Relaxed structures from a DFT study of MgZnO2 (Pmc21) with Ga on 6.25% of the Mg sites (1.3×10²¹ cm⁻³); ordered alloy, periodic array of neutral dopants, at the undoped r2SCAN lattice

They can include metastable forms, forms that only their symmetry keeps from distorting, and reference structures, such as a clean host or a free molecule. Many lattices were held, and may come from another functional.

A doped cell (1 Ga, 15 Mg, 32 O and 16 Zn atoms), relaxed in r2SCAN on the undoped crystal's lattice:
64
Lattice="6.5291 5.614 5.1527 -6.5291 -5.614 5.1527 6.5291 -5.614 -5.1527" pbc="T T T"
Mg 3.263 -6.572 -2.576
Zn 4.9 -3.749 -2.539
Zn 8.16 -3.75 -2.54
O 3.268 -4.698 -1.98
O 6.53 -4.703 -1.975
Zn 1.622 -7.459 -0.009
Mg 3.26 -4.664 -0.004
Mg 6.53 -4.663 -0.008
Zn 1.666 -1.881 -0.011
Zn 4.902 -1.868 -0.002
Zn 8.157 -1.868 -0.004
O 1.56 -9.413 0.559
O 0 -6.529 0.61
O 3.256 -6.541 0.597
O 4.9 -3.761 0.585
O 8.159 -3.761 0.586
O 1.63 -3.747 0.585
O 3.268 -0.915 0.607
O 6.53 -0.913 0.596
O 9.792 -0.916 0.606
O 0 -0.844 0.582
Mg 0 -6.566 2.583
Mg 3.264 -6.573 2.568
Zn -1.628 -3.749 2.581
Zn 1.629 -3.75 2.581
Zn 4.867 -3.733 2.559
Zn 8.192 -3.733 2.56
Mg 0 -0.955 2.586
Mg 3.267 -0.957 2.577
Mg 6.53 -0.953 2.564
Zn 4.9 1.868 2.574
Zn 8.159 1.868 2.574
O -1.633 -7.482 3.153
O 1.634 -7.482 3.152
O -3.268 -4.705 3.179
O 0 -4.699 3.185
O 3.269 -4.704 3.181
O -1.629 -1.859 3.152
O 1.63 -1.86 3.151
O 4.903 -1.867 3.161
O 8.157 -1.866 3.163
O 3.262 0.916 3.175
O 6.529 0.913 3.178
O 6.53 -4.702 3.251
Mg -3.26 -4.67 5.144
Mg 3.261 -4.67 5.146
Ga 6.53 -4.671 5.136
Zn -1.629 -1.867 5.147
Zn 1.63 -1.867 5.145
Zn 4.908 -1.846 5.142
Mg 6.53 0.959 5.149
Zn 4.864 3.733 5.141
Mg 0 -4.651 5.156
Mg 3.27 0.949 5.151
O 4.971 -3.799 5.713
O -1.645 -3.75 5.736
O 1.645 -3.75 5.736
O 3.275 -0.928 5.75
O 4.901 1.867 5.738
O 0.001 -0.909 5.764
Mg 0.001 -0.975 7.724
Mg 3.266 -0.96 7.721
O -1.631 -1.858 8.316
O 1.633 -1.858 8.317
